{"formula": "Mg2YRu2", "sg": "I4/mmm", "xc": "HSE06 hybrid DFT", "total magnetic moment per atom [μB/atom]": 0.5}
{"formula": "Ti3Co2Cu", "sg": "P4/mmm", "case": "+1.5% biaxial strain in the (001) plane", "xc": "DFT-LDA", "total magnetic moment per atom [μB/atom]": 0.0}
{"formula": "L12 Fe3Ga", "sg": "Pm-3m", "case": "+4.5% shear strain between [001] and [110]", "xc": "DFT (PBEsol)", "total magnetic moment per atom [μB/atom]": 1.7}
{"formula": "Na2Rh", "sg": "Fm-3m", "case": "at 3 GPa", "xc": "DFT (PBEsol)", "total magnetic moment per atom [μB/atom]": 0.0}
{"formula": "Fe3PbSb2", "sg": "P-6m2", "xc": "r2SCAN+rVV10", "total magnetic moment per atom [μB/atom]": 1.4}
{"formula": "1T-VTe2", "sg": "P-3m1", "case": "+6.75% shear strain between [1-100] and [11-20]", "xc": "DFT-LDA", "total magnetic moment per atom [μB/atom]": 0.3}
{"formula": "LiFeBr4", "sg": "I-4", "case": "on the lattice of LiFeCl4", "xc": "LAK", "total magnetic moment per atom [μB/atom]": 0.8}
{"formula": "NaFeO3", "sg": "R-3", "xc": "LDA+U", "total magnetic moment per atom [μB/atom]": 0.0}
{"formula": "Ni5Pb", "sg": "R32", "case": "on the lattice of Pd5Pb", "xc": "HSE06 hybrid DFT", "remark": "doubtful: the cell isn't fully relaxed", "total magnetic moment per atom [μB/atom]": 0.6}
{"formula": "Mn2Co3Tl", "sg": "Cmmm", "case": "on the lattice of Mn2Co3Al", "xc": "DFT (PBEsol)", "total magnetic moment per atom [μB/atom]": 1.4}
{"formula": "FeGa2Te4", "sg": "P-42m", "case": "-2.4% uniaxial strain along [001]", "xc": "HISS", "remark": "not the ground state", "total magnetic moment per atom [μB/atom]": 0.6}
{"formula": "TiRhCoNi", "sg": "Pmmm", "xc": "DFT (PBEsol)", "total magnetic moment per atom [μB/atom]": 0.3}
{"formula": "Ni2SnO4", "sg": "Fd-3m", "xc": "DFT (PBEsol)", "remark": "not the ground state", "total magnetic moment per atom [μB/atom]": 0.6}
{"formula": "half-Heusler ErPdBi", "xc": "r2SCAN meta-GGA", "total magnetic moment per atom [μB/atom]": 1.0}
{"formula": "Ti6Ga2C", "sg": "Fm-3m", "xc": "HLE17", "total magnetic moment per atom [μB/atom]": 0.7}
{"formula": "CoGe", "sg": "Pnma", "case": "on the lattice of CoSi", "xc": "DFT (PBEsol)", "total magnetic moment per atom [μB/atom]": 0.1}
{"formula": "FeAuF6", "sg": "R-3", "case": "-0.8% biaxial strain in the (10-10) plane", "xc": "DFT (PBEsol)", "total magnetic moment per atom [μB/atom]": 0.4}
{"formula": "Fe2Ga2S5", "sg": "P-3m1", "xc": "r2SCAN+SOC", "remark": "not the ground state", "total magnetic moment per atom [μB/atom]": 0.9}
{"formula": "CoCuAl2", "sg": "P4/mmm", "xc": "OFR2", "total magnetic moment per atom [μB/atom]": 0.2}
{"formula": "L10 PtMn", "case": "+0.8% uniaxial strain along [001]", "xc": "HSE06 hybrid DFT", "total magnetic moment per atom [μB/atom]": 0.0}
{"formula": "CuBi2CrO6", "sg": "C2/m", "xc": "PBEsol+SOC", "total magnetic moment per atom [μB/atom]": 0.2}
{"formula": "VMoF6", "sg": "R-3", "case": "+2.25% uniaxial strain along [11-20]", "xc": "OFR2", "total magnetic moment per atom [μB/atom]": 0.6}
{"formula": "TaCo3", "sg": "I4/mmm", "xc": "DFT (PBEsol)", "total magnetic moment per atom [μB/atom]": 0.5}
{"formula": "Ni2AuCu", "sg": "Cmmm", "xc": "WC", "total magnetic moment per atom [μB/atom]": 0.2}
{"formula": "PdNi2In", "sg": "P4/mmm", "xc": "AM05+SOC", "total magnetic moment per atom [μB/atom]": 0.2}
{"formula": "rutile vanadium dioxide", "case": "at 10 GPa", "xc": "HSE12s", "total magnetic moment per atom [μB/atom]": 0.3}
{"formula": "iron monoboride", "sg": "Cmcm", "case": "-1.2% biaxial strain in the (001) plane", "xc": "WC", "total magnetic moment per atom [μB/atom]": 0.7, "experimental value": "unstrained FeB (FeB type, Pnma): saturation moment per atom = 0.56 μB (bulk magnetic measurements)"}
{"formula": "Mg2MnRuAl2", "sg": "Cmmm", "xc": "r2SCAN meta-GGA", "total magnetic moment per atom [μB/atom]": 0.5}
{"formula": "TmBi2O4I", "sg": "P4/mmm", "xc": "HSEsol", "total magnetic moment per atom [μB/atom]": 0.2}
{"formula": "TiCrSi4C6", "sg": "Pmm2", "xc": "r2SCAN meta-GGA", "total magnetic moment per atom [μB/atom]": 0.2}
{"formula": "Cu2CoSiSe4", "sg": "Fmm2", "xc": "WC", "total magnetic moment per atom [μB/atom]": 0.0}
{"formula": "BaRhAsO6", "sg": "P312", "case": "on the lattice of BaRhSbO6", "xc": "r2SCAN meta-GGA", "total magnetic moment per atom [μB/atom]": 0.2}